Computed values

Q: What does r²SCAN+D3(BJ)-ATM give for PdVGeSi (Pmn2₁)?
A: The formation enthalpy is -0.25 eV per atom.

Task: estimate the DFT (r2SCAN) result for WRuCoCu (Pmmm).
Answer: formation enthalpy 0.20 eV per atom

Task: estimate the DFT-PBEsol result for Sr6AuN (C2/m).
Answer: formation enthalpy -0.38 eV per atom

Q: What does DFT (LDA) give for ZrGaAl (Pmma) (remark: doubtful: it includes the strain energy of another functional's geometry)?
A: The formation enthalpy is -0.48 eV per atom.

Task: estimate the DFT (r2SCAN) result for AuLiC₂ (P6̄m2).
Answer: formation enthalpy 0.13 eV per atom

Q: What does MACE-MPA-0 (machine-learned potential) give for TiZn2Sb (I-4m2)?
A: The formation enthalpy is -0.17 eV per atom.

Task: estimate the hybrid DFT (HSE06) result for Ca₃GeN₃ (R3̄).
Answer: formation enthalpy -0.81 eV per atom

Q: What does rSCAN give for Ti₃Sb (Pm3̄m)?
A: The formation enthalpy is -0.40 eV per atom.

Task: estimate the r²SCAN+SOC result for Cu₃PtRh₂ (Amm2).
Answer: formation enthalpy 0.02 eV per atom

Task: estimate the DFT-PBEsol result for ZrHf₃CN₃ (Pm3̄m).
Answer: formation enthalpy -1.71 eV per atom

Task: estimate the WC result for ordered CrIn₀.₅Ga₀.₅O₃ (Pm) (remark: doubtful: it includes the strain energy of another functional's geometry).
Answer: formation enthalpy -1.80 eV per atom

Task: estimate the optB88-vdW result for Rh₃Ni₃Sc₂B₄ (Cmmm).
Answer: formation enthalpy -0.55 eV per atom

Q: What does DFT-PBEsol give for ordered Cd₀.₇₅Zn₀.₂₅Pt (I4/mmm)?
A: The formation enthalpy is -0.37 eV per atom.

Task: estimate the DFT-PBEsol result for ordered ZnS₀.₄Se₀.₂Te₀.₄ (R3m).
Answer: formation enthalpy -0.57 eV per atom

Task: estimate the RPA@r²SCAN result for ZnLa₂O₄ (I4/mmm).
Answer: formation enthalpy -2.99 eV per atom

Q: What does PET-OMAD-S (machine-learned potential) give for Zn₃Ag₂Sc₃ (P6̄2m)?
A: The formation enthalpy is -0.22 eV per atom.

Q: What does MS2 give for TaLuO₄ (Cmc2₁) (remark: doubtful: it includes the strain energy of another functional's geometry)?
A: The formation enthalpy is -3.25 eV per atom.

Task: estimate the DFT-PBEsol result for SnZrBa₂N₄ (I4̄).
Answer: formation enthalpy -0.82 eV per atom

Task: estimate the DFT-PBEsol result for ZnCd₂BeTe₄ (I4̄).
Answer: formation enthalpy -0.37 eV per atom

Q: What does rVV10 give for AuPS₂ (Pm)?
A: The formation enthalpy is -0.19 eV per atom.

Q: What does DFT (LDA) give for Co₃ZrB (Pm3̄m)?
A: The formation enthalpy is -0.52 eV per atom.

Task: estimate the r²SCAN+SOC result for PdRhTi₄ (P4/mmm).
Answer: formation enthalpy -0.57 eV per atom

Task: estimate the PET-OMat-S (machine-learned potential) result for PdInAu₂Sb₂ (R3m).
Answer: formation enthalpy -0.10 eV per atom

Task: estimate the DFT-PBEsol result for Ti₄Si₃C (Pm3̄m).
Answer: formation enthalpy -0.30 eV per atom

Task: estimate the r²SCAN+D3(BJ) result for Pt₂HfSe₆ (R3̄).
Answer: formation enthalpy -0.73 eV per atom

Task: estimate the PET-OMat-S (machine-learned potential) result for YAuAg (Cmcm).
Answer: formation enthalpy -0.65 eV per atom

Q: What does DFT (r2SCAN) give for CuRhMo (Imm2)?
A: The formation enthalpy is -0.05 eV per atom.

Task: estimate the DFT (LDA) result for Zr₃NbC₄ (Pmmm) (remark: doubtful: it includes the strain energy of another functional's geometry).
Answer: formation enthalpy -0.91 eV per atom

Task: estimate the PET-OMat-S (machine-learned potential) result for ordered Sc₀.₄In₀.₂Al₀.₄N (C2/m).
Answer: formation enthalpy -1.12 eV per atom

Task: estimate the PBEsol+D3(BJ) result for SnSr₂O₄ (P2₁/m) (remark: doubtful: it includes the strain energy of another functional's geometry).
Answer: formation enthalpy -2.35 eV per atom

Task: estimate the hybrid DFT (HSE06) result for Cd₄BeSe₃Te₂ (Imm2) (remark: doubtful: it includes the strain energy of another functional's geometry).
Answer: formation enthalpy -0.64 eV per atom

Task: estimate the HSE06+D3(BJ) result for H₂InIBr₄ (P1).
Answer: formation enthalpy -0.69 eV per atom